First-principles data

1. bare (100)-oriented MgO surface, recoil ejection of Mg from the surface, Mg held by 5 Mg-O bonds to the surface, 0.04 Å below the outermost atom, knocked at 50° to the outward normal with a random open azimuth, 18.21 eV recoil, single trajectory, 1.41 nm² slab cell, 0 K: r2SCAN molecular dynamics height gained by the magnesium atom after 60.93 fs 3.53 Å, height gained by the magnesium atom after 80.39 fs 4.03 Å, height gained by the magnesium atom after 106.52 fs 4.51 Å